r2SCAN predicts that KZn2ScS4 (P-3m1) has a theoretical density of 3.34 g/cm3, an energy relative to competing phases of 17 meV/atom and a cohesive energy of 3.95 eV atom⁻¹.
r2SCAN+rVV10 predicts that CsBi(SO4)2 (R-3) has a theoretical density of 4.57 g/cm3, an energy relative to competing phases of -18 meV/atom and a cohesive energy of 4.40 eV atom⁻¹.
r2SCAN gives hexagonal AlCu<sub>42</sub>Ni<sub>8</sub>Pa<sub>14</sub> (P-6) a theoretical density of 10.98 g/cm3, an energy relative to competing phases of 23 meV/atom, a cohesive energy of 4.63 eV atom⁻¹ and an electronic density of states at the Fermi level N(E<sub>F</sub>) of 0.73 per eV per atom.
r2SCAN predicts that tetragonal CuLiRb<sub>2</sub>I<sub>4</sub> (I-42m) has a theoretical density of 4.37 g/cm3, an energy relative to competing phases of 47 meV/atom and a cohesive energy of 2.72 eV atom⁻¹.
r2SCAN predicts that hexagonal AlNb<sub>2</sub>CaC<sub>2</sub> (P6<sub>3</sub>/mmc) has a theoretical density of 5.03 g/cm3, a cohesive energy of 5.92 eV atom⁻¹ and an electronic density of states at the Fermi level N(E<sub>F</sub>) of 0.48 per eV per atom.
r2SCAN predicts that HgInAlTe4 (I-4) has a theoretical density of 5.80 g/cm3, an energy relative to competing phases of 1 meV/atom and a cohesive energy of 2.66 eV atom⁻¹.
r2SCAN gives RbAlO2 (Fd-3m) a theoretical density of 3.71 g/cm3, an energy relative to competing phases of 21 meV/atom and a cohesive energy of 5.27 eV atom⁻¹.
r2SCAN predicts that hexagonal BeZrB (P-6m2) has a theoretical density of 5.24 g/cm3, an energy relative to competing phases of 19 meV/atom and an electronic density of states at the Fermi level N(E<sub>F</sub>) of 0.35 per eV per atom.
r2SCAN+rVV10 gives monoclinic BiNaP<sub>2</sub>S<sub>6</sub> (Pc) a theoretical density of 3.64 g/cm3, an energy relative to competing phases of 7 meV/atom and a cohesive energy of 3.51 eV atom⁻¹.
r2SCAN gives tetragonal In<sub>4</sub>NiMgLu (P4/mmm) a theoretical density of 7.97 g/cm3, an energy relative to competing phases of -4 meV/atom, a cohesive energy of 3.24 eV atom⁻¹ and an electronic density of states at the Fermi level N(E<sub>F</sub>) of 0.35 per eV per atom.
r2SCAN+rVV10 predicts that orthorhombic BiRaO<sub>2</sub>Br (Cmcm) has a theoretical density of 7.57 g/cm3, an energy relative to competing phases of -98 meV/atom and a cohesive energy of 4.41 eV atom⁻¹.
r2SCAN+rVV10 gives NaCl-type BiSc a theoretical density of 7.88 g/cm3, a cohesive energy of 4.24 eV atom⁻¹ and an electronic density of states at the Fermi level N(E<sub>F</sub>) of 0.16 per eV per atom.
PBEsol gives cubic IrNaH<sub>3</sub> (Pm-3m) a theoretical density of 8.25 g/cm3 and an electronic density of states at the Fermi level N(E<sub>F</sub>) of 0.14 per eV per atom.
r2SCAN predicts that cubic InY<sub>3</sub> (Pm-3m) has a theoretical density of 5.46 g/cm3, an energy relative to competing phases of 30 meV/atom, a cohesive energy of 4.03 eV atom⁻¹ and an electronic density of states at the Fermi level N(E<sub>F</sub>) of 0.69 per eV per atom.
r2SCAN predicts that tetragonal Al<sub>3</sub>SrSi (P4/mmm) has a theoretical density of 3.08 g/cm3, an energy relative to competing phases of 61 meV/atom, a cohesive energy of 3.70 eV atom⁻¹ and an electronic density of states at the Fermi level N(E<sub>F</sub>) of 0.39 per eV per atom.
r2SCAN+rVV10 gives hexagonal CdNaSb (P6<sub>3</sub>mc) a theoretical density of 5.56 g/cm3, an energy relative to competing phases of -115 meV/atom and a cohesive energy of 2.19 eV atom⁻¹.
r2SCAN+rVV10 predicts that monoclinic WOCl<sub>2</sub> (C2/m) has a theoretical density of 5.94 g/cm3, an energy relative to competing phases of -17 meV/atom, a cohesive energy of 4.99 eV atom⁻¹ and an electronic density of states at the Fermi level N(E<sub>F</sub>) of 0.26 per eV per atom. Experiment gives WOCl2 (monoclinic) a density of 5.92 g/cm³.
r2SCAN predicts that ZrP (Fm-3m) has a theoretical density of 5.48 g/cm3, an energy relative to competing phases of 44 meV/atom, a cohesive energy of 6.05 eV atom⁻¹ and an electronic density of states at the Fermi level N(E<sub>F</sub>) of 0.45 per eV per atom. As measured, ZrP (Fm-3m) has a density of 5.43 g/cm³ (α, X-ray).
r2SCAN+rVV10 predicts that orthorhombic Ag<sub>2</sub>BaSiTe<sub>4</sub> (I222) has a theoretical density of 5.88 g/cm3, an energy relative to competing phases of 13 meV/atom and a cohesive energy of 3.54 eV atom⁻¹.
r2SCAN predicts that rhombohedral RhLuF<sub>6</sub> (R-3) has a theoretical density of 5.70 g/cm3, an energy relative to competing phases of 56 meV/atom and a cohesive energy of 4.93 eV atom⁻¹.
r2SCAN+D4 gives orthorhombic BiSeBr (Pmn2<sub>1</sub>) a theoretical density of 6.55 g/cm3 and an energy relative to competing phases of 35 meV/atom. Experiment gives BiSeBr (Pnma) a density of 6.94 g/cm³ (298 K, X-ray).
r2SCAN gives triclinic Al<sub>11</sub>Tc<sub>2</sub>W<sub>2</sub> (P-1) a theoretical density of 6.22 g/cm3, an energy relative to competing phases of 19 meV/atom, a cohesive energy of 4.87 eV atom⁻¹ and an electronic density of states at the Fermi level N(E<sub>F</sub>) of 0.13 per eV per atom.
r2SCAN predicts that Li3Sc(BO3)2 (P21/c) has a theoretical density of 2.65 g/cm3 and a cohesive energy of 5.98 eV atom⁻¹.
r2SCAN+rVV10 predicts that cubic ZnRu<sub>2</sub>Zr (Fm-3m) has a theoretical density of 9.85 g/cm3, an energy relative to competing phases of 110 meV/atom, a cohesive energy of 5.57 eV atom⁻¹ and an electronic density of states at the Fermi level N(E<sub>F</sub>) of 1.26 per eV per atom.